Computed values

## ITZO glass (Sn:Zn:In = 58:23:19)
r²SCAN results
remark: a learned potential made the glass
static dielectric constant: 14.274

## Se-As-In glass (22 at.% As and 18 at.% In, balance Se)
r²SCAN+rVV10 results
remark: a learned potential made the glass
density: 4.91 g/cm³

## amorphous Ga2O3, interstitial Ag
HSE06 results
remark: this method missed its lab check; a learned potential made the glass; only 2 of 6 sites gave a value
standard deviation over sites of the vertical level above valence band (charge +2 to +3): 0.38 eV

## amorphous Ge16Sn12Se72
r²SCAN+rVV10 results
remark: a learned potential made the glass
harmonic heat capacity (100 K): 0.210 J/(g K)
harmonic heat capacity (150 K): 0.250 J/(g K)
harmonic heat capacity (200 K): 0.269 J/(g K)
harmonic heat capacity (250 K): 0.280 J/(g K)
harmonic heat capacity (300 K): 0.286 J/(g K)
harmonic heat capacity (400 K): 0.293 J/(g K)

## non-crystalline Co-Ni-Fe-B (26 at.% Ni, 23 at.% Fe and 20 at.% B, balance Co)
r²SCAN results
remark: a learned potential made the glass
harmonic heat capacity (100 K): 0.233 J/(g K)
harmonic heat capacity (150 K): 0.328 J/(g K)
harmonic heat capacity (200 K): 0.385 J/(g K)
harmonic heat capacity (250 K): 0.421 J/(g K)
harmonic heat capacity (300 K): 0.445 J/(g K)
harmonic heat capacity (400 K): 0.472 J/(g K)

## Se-Te-Ge glass (33 at.% Te and 32 at.% Ge, balance Se)
r²SCAN+rVV10 results
remark: a learned potential made the glass
electronic dielectric constant: 9.99
static dielectric constant: 15.7

## SrTiO₃ glass, Ba incorporated on the Sr site
HSE06 results
remark: this method missed its lab check; a learned potential made the glass
standard deviation over sites of the vertical level above valence band (charge +1 to 0): 0.19 eV

## boron silicon yttrium oxide glass (Si/(B+Si+Y) = 0.24, Y/(B+Si+Y) = 0.21)
r²SCAN results
remark: a learned potential made the glass
static dielectric constant: 6.918